First-principles data

BEEF-vdW run on NiAgF4 [P2_1/c], all spins aligned parallel finished: density of electronic states g(E) within roughly 0.4 eV on either side of the Fermi level = 0.399 states/eV per atom, spin polarization P close to the Fermi level = 42.75 %, largest on-site spin moment = 1.230 μ_B
DFT-r2SCAN run on CaPd5AlGa [Cmcm] finished: density of electronic states g(E) within roughly 0.4 eV on either side of the Fermi level = 0.322 states/eV per atom
TASK run on In3S4 [Fd-3m] finished: density of electronic states g(E) within roughly 0.4 eV on either side of the Fermi level = 0.335 states/eV per atom
PBEsol+SOC run on Pt5La [R3m] finished: density of electronic states g(E) within roughly 0.4 eV on either side of the Fermi level = 0.924 states/eV per atom
DFT-HSE06 run on UAs2 [Pnma], under biaxial strain of +3.6% in the (100) plane finished: density of electronic states g(E) within roughly 0.4 eV on either side of the Fermi level = 0.144 states/eV per atom, spin polarization P close to the Fermi level = 42.77 %, largest on-site spin moment = 1.911 μ_B; vs observed: unstrained UAs2 (P4/nmm): ordered moment 1.6 μB (for U, 4.2 K)
vdW-DF-cx run on CrInTe4 [P2/m], -4.5% uniaxial strain along [010] finished: density of electronic states g(E) within roughly 0.4 eV on either side of the Fermi level = 0.526 states/eV per atom, largest on-site spin moment = 2.460 μ_B
r²SCAN+SOC run on Pt7LuCa2P3 [I-4m2] finished: density of electronic states g(E) within roughly 0.4 eV on either side of the Fermi level = 0.300 states/eV per atom
DFT-r2SCAN run on Ni2Cu4SnSb7 [Pm] finished: density of electronic states g(E) within roughly 0.4 eV on either side of the Fermi level = 0.404 states/eV per atom
DFT-HSE06 run on Bi2Sc6SbTe3 [C2/m], under biaxial strain of -4.5% in the (001) plane finished: density of electronic states g(E) within roughly 0.4 eV on either side of the Fermi level = 0.418 states/eV per atom, total energy per atom referenced to zero strain = 33.92 meV/atom, direction-averaged in-plane stress σip (positive for tension) = -4.772 GPa
DFT (LDA) run on NbHf3O8 [P-4m2], -2.25% equibiaxial strain in (001), other strain components zero (remark: doubtful: the average over energy may be far from the value at the Fermi level itself, and can even change the other way) finished: density of electronic states g(E) within roughly 0.4 eV on either side of the Fermi level = 0.313 states/eV per atom
r²SCAN+D3(BJ)-ATM run on Ag3ZnCd6Sr [Amm2], P = 6 GPa finished: density of electronic states g(E) within roughly 0.4 eV on either side of the Fermi level = 0.360 states/eV per atom
DFT-r2SCAN run on Pd5VTe [P4/mmm], +0.75% [001] uniaxial strain finished: density of electronic states g(E) within roughly 0.4 eV on either side of the Fermi level = 0.723 states/eV per atom, largest on-site spin moment = 1.892 μ_B
DFT-r2SCAN run on Ca8Ni3Pt [Pm], -2.4% uniaxial strain along [001] finished: density of electronic states g(E) within roughly 0.4 eV on either side of the Fermi level = 0.699 states/eV per atom, total energy per atom referenced to zero strain = 2.218 meV/atom, uniaxial stress (+ tensile, − compressive) = -0.989 GPa
DFT-r2SCAN run on Ni5Co7 [Pmm2], +3% strain along the [001] axis, no transverse cell relaxation finished: density of electronic states g(E) within roughly 0.4 eV on either side of the Fermi level = 1.003 states/eV per atom, spin polarization P close to the Fermi level = -73.94 %, largest on-site spin moment = 1.928 μ_B
DFT-HSE06 run on Ru4SiGe [Pmc2_1] finished: density of electronic states g(E) within roughly 0.4 eV on either side of the Fermi level = 0.530 states/eV per atom
DFT-HSE06 run on Ag4Pt4ScY3 [Cm], +1.2% [100] uniaxial strain finished: density of electronic states g(E) within roughly 0.4 eV on either side of the Fermi level = 0.399 states/eV per atom, total energy per atom referenced to zero strain = 0.638 meV/atom, uniaxial stress (+ tensile, − compressive) = 0.880 GPa
DFT-r2SCAN run on MoNbTi2Se8 [Cm] finished: density of electronic states g(E) within roughly 0.4 eV on either side of the Fermi level = 0.455 states/eV per atom, spin polarization P close to the Fermi level = 17.83 %, largest on-site spin moment = 0.456 μ_B
HSEsol run on Ir3Fe2 [C2/m], all spins aligned parallel finished: density of electronic states g(E) within roughly 0.4 eV on either side of the Fermi level = 0.639 states/eV per atom, spin polarization P close to the Fermi level = -16.28 %, largest on-site spin moment = 3.370 μ_B
DFT-PBEsol run on FeMnRb2C6N6 [Fm-3m], +0.5% [111] uniaxial strain finished: density of electronic states g(E) within roughly 0.4 eV on either side of the Fermi level = 0.265 states/eV per atom, spin polarization P close to the Fermi level = -91.14 %, largest on-site spin moment = 0.801 μ_B, total energy per atom referenced to zero strain = 0.015 meV/atom, uniaxial stress (+ tensile, − compressive) = 0.061 GPa
DFT-PBEsol run on Pd5Ni5Ta2 [Pmmm] finished: density of electronic states g(E) within roughly 0.4 eV on either side of the Fermi level = 0.773 states/eV per atom
DFT-PBEsol run on Ir4SiGe [Pmn21], on the lattice of Co4SiGe finished: density of electronic states g(E) within roughly 0.4 eV on either side of the Fermi level = 0.340 states/eV per atom, modulus of rigidity (Hill average) = 297.4 GPa, Young's modulus E in the Hill approximation = 801.5 GPa, νH = 0.348, aggregate compressional wave velocity VP = 7.511 km s⁻¹, transverse sound velocity vt of the polycrystalline aggregate = 3.631 km s⁻¹
TM run on LaFe3O4 [Pm-3n], on the lattice of LaAg3O4 finished: density of electronic states g(E) within roughly 0.4 eV on either side of the Fermi level = 0.725 states/eV per atom, spin polarization P close to the Fermi level = -90.53 %, largest on-site spin moment = 3.417 μ_B
SOGGA11 run on MnPt7 [I4/mmm], +1.5% uniaxial strain along [001] finished: density of electronic states g(E) within roughly 0.4 eV on either side of the Fermi level = 1.125 states/eV per atom, largest on-site spin moment = 3.843 μ_B
OFR2 run on Co2Pt5Zr [I4/mmm], NM calculation finished: density of electronic states g(E) within roughly 0.4 eV on either side of the Fermi level = 1.435 states/eV per atom